DFT results

Q: What does r²SCAN+rVV10//rev-vdW-DF2 give for the reaction AlHCl* → AlCl* + H* on Mo(110) (remark: the same calculation in rev-vdW-DF2 missed its lab check)?
A: The intrinsic activation energy of the surface step, from the adsorbed reactant is 0.22 eV.

Task: estimate the r2SCAN result for a Zn atom (neighbours O at 1.99, 2.02, 2.06, 2.07 and 2.19 Å; nearest metal Ga at 2.63 Å) in low-density non-crystalline InGaZnO₄ (mass density 5.24 g/cm³) (quenched, defect-free, sample ID 5) (remark: not checked against measurements; a learned potential made the glass).
Answer: initial-state ΔBE(Zn 1s) vs. the Zn mean in the defect-free film -0.04 eV